Compound; System; Functional; Remark; Coverage-induced change in adsorption energy from the clean surface (positive if weaker) [eV]
N2H4 adsorbate on the Ru(0001) slab with a pre-existing adlayer of 1.3 Cp rings/nm²; supercell area of 1.59 nm²; RPBE//rev-vdW-DF2; "the same calculation in rev-vdW-DF2 missed its lab check on clean surfaces; the clean surface's cell may differ in width"; 0.25
N2H4 adsorbed on Mo(110) in the presence of 1.1 preadsorbed ethylbenzene molecules per nm²; 1.75 nm² cell, PhEt: ethylbenzene; RPBE//rev-vdW-DF2; "the same calculation in rev-vdW-DF2 missed its lab check on clean surfaces; the clean surface's cell may differ in width"; 0.22